Calculated properties

Within MACE-MPA-0 (machine-learned potential), K2LaRuO6 (Fm-3m) is found to have a longitudinal wave speed cL in a polycrystal of 5.700 km/s, a transverse sound velocity vt of the polycrystalline aggregate of 2.736 km/s and a ΘD (elastic) of 365.4 K.

Within MACE-MPA-0 (machine-learned potential), Sr3CdO4 (Pm-3m, cubic) is found to have a longitudinal wave speed cL in a polycrystal of 5.579 km/s, a transverse sound velocity vt of the polycrystalline aggregate of 3.333 km/s and a ΘD (elastic) of 431.1 K.

Within PET-OMat-S (machine-learned potential), Mo2AuSe4 (Fd-3m, cubic) (remark: not the ground state) is found to have a longitudinal wave speed cL in a polycrystal of 3.910 km/s, a transverse sound velocity vt of the polycrystalline aggregate of 2.177 km/s and a ΘD (elastic) of 253.6 K.

Within PET-MAD-S 1.6 (machine-learned potential), LaHg2Cd (Fm-3m) is found to have a longitudinal wave speed cL in a polycrystal of 2.849 km/s, a transverse sound velocity vt of the polycrystalline aggregate of 1.291 km/s and a ΘD (elastic) of 148.7 K.

HfPdFeGa (F-43m) was studied in MACE-MPA-0 (machine-learned potential) (remark: not the ground state), where its longitudinal wave speed cL in a polycrystal equals 4.120 km/s, its transverse sound velocity vt of the polycrystalline aggregate equals 1.928 km/s and its ΘD (elastic) equals 261.7 K.

Within GGA-PBEsol, SrMn2F6 (P-31m, trigonal) is found to have a longitudinal wave speed cL in a polycrystal of 5.006 km/s, a transverse sound velocity vt of the polycrystalline aggregate of 2.390 km/s and a ΘD (elastic) of 324.0 K.

Within r²SCAN, TiCoNi2 (P4/mmm) (on the lattice of TiNi2Pd) is found to have a longitudinal wave speed cL in a polycrystal of 5.436 km/s, a transverse sound velocity vt of the polycrystalline aggregate of 3.181 km/s and a ΘD (elastic) of 451.3 K.

Within GGA-PBEsol, MnRuZn4 (Immm, orthorhombic) (remark: not the ground state) is found to have a longitudinal wave speed cL in a polycrystal of 5.349 km/s, a transverse sound velocity vt of the polycrystalline aggregate of 2.978 km/s and a ΘD (elastic) of 416.5 K.